Calculated properties

ordered GeSe₀.₂₅S₀.₇₅ in P-1, point defect Sb_Se, ordered alloy by hybrid DFT (HSE06) (remark: a charge may not be stable; not checked against measurements) => (3+/1+) level relative to the valence band maximum 0.05 eV, (3+/1+) level's depth below the conduction band minimum 1.59 eV
α-Al2O3 in R-3c, Mg on Al's site next to interstitial H, net spin 0 μB at charge 0 and 1 μB at charge -1, in a metastable form at charge 0 by DFT (r2SCAN) (remark: one charge is never the lowest (negative U); this method missed its lab check) => (0/1−) level relative to the valence band maximum 5.39 eV, (0/1−) level's depth below the conduction band minimum 1.76 eV
magnesium aluminium oxide spinel in Fd-3m, point defect Pᵢ by G0W0@r2SCAN + r2SCAN relaxation energies (remark: a lower state may be missing; the guest may have taken a host atom's site; an unsure finite-size correction; the host's gap may be too narrow; not converged with the cell's size; not checked against measurements) => (5+/3+) level relative to the valence band maximum 3.46 eV
bixbyite diindium trioxide in Ia-3, point defect As_O by r2SCAN with HSE06 band edges (remark: an unsure finite-size correction; the carriers may be the host's own; a charge may not be stable; the host's gap may be too narrow; this method missed its lab check) => (7+/5+) level relative to the valence band maximum 0.38 eV, (7+/5+) level's depth below the conduction band minimum 2.22 eV
hexagonal lanthanum sesquioxide, point defect In_La by hybrid DFT (HSE06) (remark: r2SCAN misplaces the host's 4f levels; the carriers may be the host's own; a charge may not be stable; the host's gap may be too narrow) => (2+/0) level relative to the valence band maximum 1.20 eV, (2+/0) level's depth below the conduction band minimum 4.03 eV
InAl3As4 in P-43m, Ba on Al's site, an ordered alloy by DD-RSH-CAM (remark: this method missed its lab check) => (1+/0) level relative to the valence band maximum 0.31 eV, (1+/0) level's depth below the conduction band minimum 1.95 eV, (0/1−) level relative to the valence band maximum 0.91 eV, (0/1−) level's depth below the conduction band minimum 1.35 eV
elemental silicon, Te_Si-Ge_Si pair, total magnetization (μB): 0 for q = +2, 1 for q = +1 by DFT (r2SCAN) (remark: this method missed its lab check) => (2+/1+) level relative to the valence band maximum 0.41 eV, (2+/1+) level's depth below the conduction band minimum 0.36 eV
MgZn7Se8 in F-43m, interstitial Pt, an ordered alloy by G0W0@r2SCAN + r2SCAN relaxation energies (remark: a lower state may be missing; spin-orbit coupling matters here, and is left out; less sure for a partly filled d or f shell; the host's gap may be too narrow; not converged with the cell's size; not checked against measurements) => (1+/0) level relative to the valence band maximum 0.88 eV
cubic perovskite strontium titanium trioxide, point defect Nb_Sr by DD-RSH-CAM (remark: less sure for a partly filled d or f shell) => (3+/2+) level relative to the valence band maximum 3.05 eV, (3+/2+) level's depth below the conduction band minimum 1.22 eV, (2+/1+) level relative to the valence band maximum 3.71 eV, (2+/1+) level's depth below the conduction band minimum 0.56 eV
orthorhombic strontium bismuth tantalum oxide in Cmc2₁, point defect Ba_Ta by hybrid DFT (HSE06) (remark: the host's gap is unsure) => (1+/1−) level relative to the valence band maximum 1.20 eV, (1+/1−) level's depth below the conduction band minimum 2.56 eV, (1−/3−) level relative to the valence band maximum 1.87 eV, (1−/3−) level's depth below the conduction band minimum 1.89 eV
aluminium nitride, Zr_Al-Y_Al pair, ground-state configuration in each charge state by hybrid DFT (HSE06) (remark: its two charges lie on unlike sites or axes; not checked against measurements) => (0/1−) level relative to the valence band maximum 4.92 eV, pressure coefficient of ε(0/-1) − EV 7 meV/GPa, linear pressure coefficient of E_CBM − ε(0/-1) 36 meV/GPa
ordered AlSb₀.₁₂₅As₀.₈₇₅ in F-43m, point defect Kᵢ, ordered alloy by r2SCAN with HSE06 band edges + a hydrogenic model with r2SCAN's band mass (remark: a lower state may be missing) => (1+/0) level relative to the valence band maximum 1.62 eV, (1+/0) level's depth below the conduction band minimum 0.03 eV
Si-for-S substitution in a freestanding 1T-phase ZrS₂ monolayer by r2SCAN+rVV10 + SOC (remark: a carrier spreads over the cell; such values missed their lab check) => (0/2−) level relative to the valence band maximum 1.56 eV, (0/2−) level's depth below the conduction band minimum -0.07 eV, vacuum-referenced (0/-2) charge transition level -5.20 eV
Al4Sb3As in P-43m, Br on Sb's site, an ordered alloy by hybrid DFT (HSE06) (remark: spin-orbit coupling matters here, and is left out) => (2+/0) level relative to the valence band maximum 0.90 eV, (2+/0) level's depth below the conduction band minimum 0.52 eV
Zn-for-Hf substitution in a freestanding 1T-phase HfS₂ monolayer by hybrid DFT (HSE06) (remark: one charge is never the lowest in HSE06 (negative U); such values missed their lab check) => (0/1−) level relative to the valence band maximum 1.50 eV, (0/1−) level's depth below the conduction band minimum 0.69 eV, vacuum-referenced (0/-1) charge transition level -5.56 eV, (1−/2−) level relative to the valence band maximum 0.85 eV, (1−/2−) level's depth below the conduction band minimum 1.33 eV, vacuum-referenced (-1/-2) charge transition level -6.20 eV
an extra Mo atom in amorphous Zr2Al2O7, mean over cells' lowest sites by r2SCAN+rVV10 on r2SCAN geometries (remark: not checked against measurements; a learned potential made the glass) => (5+/4+) level relative to the valence band maximum 1.28 eV
ordered Mg₀.₇₅Cd₀.₂₅Te in P-43m, point defect Agᵢ, ordered alloy by hybrid DFT (HSE06) (remark: a lower state may be missing; the guest may have taken a host atom's site; spin-orbit coupling matters here, and is left out; less sure for a partly filled d or f shell; the host's gap may be too narrow; this method missed its lab check) => (1+/1−) level relative to the valence band maximum 2.49 eV, (1+/1−) level's depth below the conduction band minimum 0.26 eV
alpha-quartz silicon(IV) oxide, Fᵢ-N_O pair, total magnetization (μB): 1 for q = +1, 0 for q = 0 by HISS (remark: this method missed its lab check) => (1+/0) level relative to the valence band maximum 2.32 eV, (1+/0) level's depth below the conduction band minimum 6.66 eV
C-type yttrium sesquioxide, point defect Si_Y, Y site surrounded by 6 O atoms averaging 2.28 Å away, m_tot(q = -1) = 0 μB, m_tot(q = -2) = 1 μB, q = -1 not in its ground-state configuration by HISS (remark: it has rearranged away from the named sites; this method missed its lab check) => (1−/2−) level relative to the valence band maximum 5.45 eV, (1−/2−) level's depth below the conduction band minimum 0.97 eV
hafnium(IV) oxide in Pca2₁, Zr_Hf-Mg_Hf pair, ground-state configuration in each charge state by hybrid DFT (HSE06) (remark: its two charges lie on unlike sites or axes; not checked against measurements) => (0/2−) level relative to the valence band maximum 1.39 eV, pressure coefficient of ε(0/-2) − EV -1 meV/GPa, linear pressure coefficient of E_CBM − ε(0/-2) 9 meV/GPa
monoclinic zirconium(IV) oxide in P2₁/c, point defect Se_O, O site surrounded by 3 Zr atoms averaging 2.09 Å away, m_tot(q = +1) = 1 μB, m_tot(q = 0) = 0 μB by DD-r2SCAN (remark: it has rearranged away from the named sites; one charge is never the lowest (negative U)) => (1+/0) level relative to the valence band maximum 2.33 eV, (1+/0) level's depth below the conduction band minimum 3.68 eV
beta-trisilicon tetranitride, Mg_Si-Hf_Si pair, ground-state configuration in each charge state by DFT (r2SCAN) (remark: not checked against measurements) => (1−/2−) level relative to the valence band maximum 1.04 eV, pressure coefficient of ε(-1/-2) − EV 8 meV/GPa, linear pressure coefficient of E_CBM − ε(-1/-2) 7 meV/GPa
monoclinic diarsenic triselenide, point defect Au_As, Wyckoff position 4e, coordinated by 3 Se at 2.43 Å on average by DD-RSH-CAM (remark: spin-orbit coupling matters here, and is left out; less sure for a partly filled d or f shell; a lower state may be missing) => (2+/0) level relative to the valence band maximum 0.59 eV, (2+/0) level's depth below the conduction band minimum 1.56 eV, (0/1−) level relative to the valence band maximum 0.84 eV, (0/1−) level's depth below the conduction band minimum 1.32 eV
sphalerite (zinc monosulfide), point defect C_Zn by hybrid DFT (HSE06) (remark: the host's gap may be too narrow) => (2+/1+) level relative to the valence band maximum 0.70 eV, (2+/1+) level's depth below the conduction band minimum 2.68 eV